crystal & space group & system & functional & atomic volume [Å^3/atom] \\
\hline
HfSc2Pt2Ag3 & Amm2 & - & r²SCAN & 19 \\
RuCo3Si8 & Cmmm & - & r²SCAN & 13 \\
ordered Zn0.5Hg0.5S & P3m1 & at a pressure of 2 GPa & GGA-PBEsol & 22 \\
K2CdSiSe4 & I-42m & - & r²SCAN & 32 \\